[SevenNet-l3i5+D3(BJ) (machine-learned potential)] ordered W0.5Mo0.5S1.5Se0.5 (P3m1, No. 156), -4.5% biaxial strain in the (0001) plane: V/N = 16.8 Å³ per atom
[DFT (PBE)] RhCu (Pmma), -1.2% uniaxial strain along [010]: theoretical Eg = 0.00 eV